Calculated properties

## Nb2N (diniobium nitride) [#162], Mg dissolved, chemical-potential range limited by precipitation of the pure elements or by vacancies forming spontaneously, without other compounds as competing phases
PBEsol on r2SCAN geometries results
remark: the same calculation in r2SCAN missed its lab check
equilibrium activation energy for diffusion by the Nb vacancy mechanism, relative to its most stable site (Nb-rich limit): 6.43 eV
equilibrium activation energy Q for diffusion via Nb vacancies in the N-rich limit, measured from its lowest-energy site: 4.82 eV

## abstraction reaction IrH(PF3)4 + Cl → Ir(PF3)4 + HCl in the gas phase
transition-state theory with Eckart tunneling on r2SCAN-D4//ωB97X-D3(BJ) results
remark: not checked against measurements; in ωB97M-V at 300 °C it's limited by collisions, so only an upper bound; overstated, as the saddle lies below the reactants; strong spin-orbit coupling is left out
base-10 logarithm of the limiting high-pressure rate constant k_∞ in cm³ molecule⁻¹ s⁻¹ at 100 °C: -9.4
base-10 logarithm of the limiting high-pressure rate constant k_∞ in cm³ molecule⁻¹ s⁻¹ at 200 °C: -9.4
base-10 logarithm of the limiting high-pressure rate constant k_∞ in cm³ molecule⁻¹ s⁻¹ at 300 °C: -9.3
base-10 logarithm of the limiting high-pressure rate constant k_∞ in cm³ molecule⁻¹ s⁻¹ at 400 °C: -9.3

## AlN (wurtzite), Be content 4.17% and Ti content 4.17% of cation sites, no applied stress, one SQS realization with cell contents Al44Be2Ti2N48
LDA results
√(C_33^D/ρ): 10.63 km s⁻¹

## rhombohedral LaAlO3 [R-3c], F on O's site next to Mg on Al's site, in its lowest form at each charge
DD-r2SCAN results
remark: not checked against measurements
(+2/+1) thermodynamic transition level above the valence band edge: 0.48 eV